Computed values

When a-InGaZnO (In:Ga:Zn = 4:1:1) (pristine, quenched model 5) is calculated with LAK ΔSCF on r2SCAN geometries (remark: such values missed their lab check; a learned potential made the glass), the offset of the average oxygen 1s minus indium 3d binding-energy difference from the crystalline In2O3 value is -0.04 eV, the average O 1s − Ga 2p core-level binding energy difference minus that of crystalline β-Ga2O3 is -0.36 eV and the offset of the average oxygen 1s minus zinc 2p binding-energy difference from the crystalline ZnO value is -0.49 eV.